Computed values

DLPNO-CCSD(T)/CBS//B3LYP-D4 plus ωB97M-V/SMD solvation gives the aqueous cleavage of the Si-N bond of Si(NH2)2F-NHSiH3 (a cluster model of silicon nitride) by HF (3 further explicit waters, etchant at 1 mol/L, associative path) (remark: this method missed its lab check; probably overstates the barrier, as another protonated group would leave first; another path, with a much lower barrier, may be taken instead; ωB97M-V's Si-N barriers are far below those from measured etch rates) an activation free energy at 25 °C (largest rise from the reactants or any earlier minimum) of 64.4 kJ mol⁻¹ and a per-bond log10 TST rate (rate in s⁻¹) for 1 M etchant at T = 25 °C of 1.5.
DLPNO-CCSD(T)/CBS//B3LYP-D4 plus ωB97M-V/SMD solvation gives the Si-Si bond-breaking attack of HF2⁻(aq) on the SiH2(OH)-SiH2SiH3 cluster model of silicon (extra explicit waters: 3, etchant: 1 M, mechanism: associative) (remark: this method missed its lab check) an activation free energy at 25 °C (largest rise from the reactants or any earlier minimum) of 62.8 kJ mol⁻¹ and a per-bond log10 TST rate (rate in s⁻¹) for 1 M etchant at T = 25 °C of 1.8.
ωB97M-V/SMD//B3LYP-D4 gives HBr-mediated In–As bond scission in the InAs model cluster InCl2(H2O)-AsH2 in water (3 more waters included explicitly, 1 mol dm⁻³ etchant with its components already associated, metal first takes up the new ligand) (remark: this method missed its lab check; the metal has fewer neighbors than in many solids, so may react far more easily than its film; the metal may hold too few waters; ωB97M-V's barriers on metals are below measured ones) an activation free energy at 25 °C (largest rise from the reactants or any earlier minimum) of 50.8 kJ mol⁻¹ and a log10(k_Eyring/s⁻¹) per bond at 25 °C with 1 mol/L pre-associated etchant of 3.9.
ωB97M-V/SMD//B3LYP-D4 predicts that the aqueous cleavage of the Sn-O bond of Sn(CH3)(OH)2-OSn(OH)2CH3 (a cluster model of a tin-oxo resist) by OH⁻ (microsolvated by 3 additional H2O, c(etchant) = 1 mol/L, bond hydrolysis) (remark: this method missed its lab check; rough, as its top isn't a saddle; the metal has fewer neighbors than in many solids, so may react far more easily than its film; the metal may hold too few waters; ωB97M-V's barriers on metals are below measured ones; forms with a further bridge, which can be much lower, were left out) has an activation free energy at 25 °C (largest rise from the reactants or any earlier minimum) of 33.6 kJ mol⁻¹ and a per-bond log10 TST rate (rate in s⁻¹) for 1 M etchant at T = 25 °C of 6.9.
r²SCAN-D4/SMD//B3LYP-D4 gives the aqueous reaction of HCl with Hf(OH)3-NH2 (a model cluster for the oxidised surface of hafnium nitride) that breaks the Hf–N bond (3 more waters included explicitly, 1 mol dm⁻³ etchant with its components already associated, metal first takes up the new ligand) (remark: this method missed its lab check; the metal has fewer neighbors than in many solids, so may react far more easily than its film; the metal may hold too few waters; ωB97M-V's barriers on metals are below measured ones) an activation free energy at 25 °C (largest rise from the reactants or any earlier minimum) of 60.1 kJ mol⁻¹ and a log10(k_Eyring/s⁻¹) per bond at 25 °C with 1 mol/L pre-associated etchant of 2.3.
r²SCAN-D4/SMD//B3LYP-D4 gives the breaking of the germanium–germanium bond in Ge(GeH3)(SiH3)(OH)-GeH3 (a molecular model of SiGe) by the HF2⁻ ion in water (explicit solvation by 3 extra waters, 1 molar etchant, direct channel, not via an adduct) (remark: this method missed its lab check; ωB97M-V's barriers for Ge and SiGe are far above those from measured etch rates) an activation free energy at 25 °C (largest rise from the reactants or any earlier minimum) of 130.1 kJ mol⁻¹ and a per-bond log10 TST rate (rate in s⁻¹) for 1 M etchant at T = 25 °C of -10.0.
r²SCAN-D4/SMD//B3LYP-D4 predicts that Si–C bond cleavage by aqueous HF2⁻ in the low-k organosilicate cluster model Si(OH)3-CH3 (1 M etchant, 3 more waters treated explicitly, associative channel, distinct from the lowest-lying path found) (remark: this method missed its lab check) has an activation free energy at 25 °C (largest rise from the reactants or any earlier minimum) of 143.5 kJ mol⁻¹.
LC-ωPBE-D3(BJ)/SMD//B3LYP-D4 gives aqueous-phase oxidation of Si(OH)2F-H at the Si-H bond by the HO2⁻ anion (with 3 extra water molecules treated explicitly, 1 mol L⁻¹ etchant, oxidation via a multistep mechanism) (remark: this method missed its lab check) an activation free energy at 25 °C (largest rise from the reactants or any earlier minimum) of 89.3 kJ mol⁻¹ and a per-bond log10 TST rate (rate in s⁻¹) for 1 M etchant at T = 25 °C of -2.9.
PBE0-D3(BJ)/SMD//B3LYP-D4 gives OH⁻-induced Si–H bond rupture in SiH(SiH3)2-H (a molecular model of silicon) in aqueous media (extra explicit waters: 4, etchant: 1 M, mechanism: associative) (remark: this method missed its lab check) an activation free energy at 25 °C (largest rise from the reactants or any earlier minimum) of 66.2 kJ mol⁻¹ and a per-bond log10 TST rate (rate in s⁻¹) for 1 M etchant at T = 25 °C of 1.2.
DLPNO-CCSD(T)/CBS//B3LYP-D4 plus ωB97M-V/SMD solvation gives the aqueous cleavage of the Si-C bond of Si(OH)2F-CH2SiH3 (a cluster model of SiC or SiCO) by HF2⁻ (3 further explicit waters, etchant at 1 mol/L, an alternative to the lowest path found, associative path) (remark: this method missed its lab check) an activation free energy at 25 °C (largest rise from the reactants or any earlier minimum) of 147.1 kJ mol⁻¹.
LC-ωPBE-D3(BJ)/SMD//B3LYP-D4 predicts that the aqueous cleavage of the Sn-O bond of Sn(CH3)(OH)2-OSn(OH)2CH3 (a cluster model of a tin-oxo resist) by HF with H3O⁺ (alternative to the lowest reaction path found, bond from metal to entering group formed first, 3 extra explicit waters, c(etchant) = 1 mol/L, etchant fragments already together) (remark: this method missed its lab check; the metal has fewer neighbors than in many solids, so may react far more easily than its film; the metal may hold too few waters; ωB97M-V's barriers on metals are below measured ones; forms with a further bridge, which can be much lower, were left out) has an activation free energy at 25 °C (largest rise from the reactants or any earlier minimum) of 53.7 kJ mol⁻¹.
r²SCAN-D4/SMD//B3LYP-D4 gives the cleavage of the Mo–O bond by aqueous H2PO4⁻ in the MoO2(OH)-OMoO2OH cluster model of MoO3 (1 M etchant, 3 more waters treated explicitly, bond from the metal to the incoming group forms first) (remark: this method missed its lab check; the vibrations don't confirm a saddle; the metal has fewer neighbors than in many solids, so may react far more easily than its film; the metal may hold too few waters; ωB97M-V's barriers on metals are below measured ones; forms with a further bridge, which can be much lower, were left out) an activation free energy at 25 °C (largest rise from the reactants or any earlier minimum) of 29.0 kJ mol⁻¹ and a per-bond log10 TST rate (rate in s⁻¹) for 1 M etchant at T = 25 °C of 7.7.